Calculated properties

gas-phase dissociation Mo(vtms)(CO)5 → Mo(vtms)(CO)4 + CO, vtms: vinyltrimethylsilane by r2SCAN-D4//ωB97X-D3(BJ) (remark: not checked against measurements; a structure keeps a stray imaginary mode) -> BDE at 0 K 1.40 eV
gas-phase dissociation YCl2(NEt2) → YCl(NEt2) + Cl by CCSD(T)//ωB97X-D3(BJ) (remark: not checked against measurements) -> BDE at 0 K 5.38 eV
gas-phase dissociation RhCp(CO)(thf) → Rh(CO)(thf) + Cp, thf: tetrahydrofuran by r2SCAN-D4//ωB97X-D3(BJ) (remark: not checked against measurements) -> BDE at 0 K 2.90 eV
gas-phase TeH(NiPr<sub>2</sub>) fragmentation yielding TeH and NiPr<sub>2</sub> by PBE0-D3(BJ)//ωB97X-D3(BJ) (remark: not checked against measurements) -> BDE at 0 K 1.57 eV
the gas-phase dissociation Co(CO)2(NO)(py) → Co(CO)2(py) + NO, py: pyridine by PBE0-D3(BJ)//ωB97X-D3(BJ) (remark: not checked against measurements) -> BDE at 0 K 1.95 eV
GeF<sub>4</sub>(OH<sub>2</sub>) → GeF<sub>3</sub>(OH<sub>2</sub>) + F (gas phase) by CCSD(T)//ωB97X-D3(BJ) (remark: not checked against measurements) -> BDE at 0 K 5.37 eV
gas-phase dissociation Ti(NMe2)3(OSiH3) → Ti(NMe2)3 + SiH3O by PBE0-D3(BJ)//ωB97X-D3(BJ) (remark: not checked against measurements) -> BDE at 0 K 5.21 eV
gas-phase dissociation Cu(thd)2 → Cu(thd) + thd, thd: 2,2,6,6-tetramethyl-3,5-heptanedionato by r2SCAN-D4//ωB97X-D3(BJ) (remark: not checked against measurements) -> BDE at 0 K 3.66 eV
gas-phase dissociation Ti(OMe)4(NHMe2) → Ti(OMe)4 + HNMe2 by ωB97M-V//ωB97X-D3(BJ) (remark: not checked against measurements) -> BDE at 0 K 0.62 eV
gas-phase dissociation Co(acac)(CO) → Co(CO) + acac, acac: acetylacetonato by B2GP-PLYP-D3(BJ)//ωB97X-D3(BJ) (remark: not checked against measurements) -> BDE at 0 K 4.94 eV
gas-phase dissociation Mn(EtCp)(OH) → Mn(OH) + EtCp by r2SCAN-D4//ωB97X-D3(BJ) (remark: not checked against measurements) -> BDE at 0 K 3.00 eV
gas-phase dissociation TiCl3(dmae) → TiCl3 + dmae, dmae: 2-dimethylaminoethoxo by ωB97M-V//ωB97X-D3(BJ) (remark: not checked against measurements) -> BDE at 0 K 4.23 eV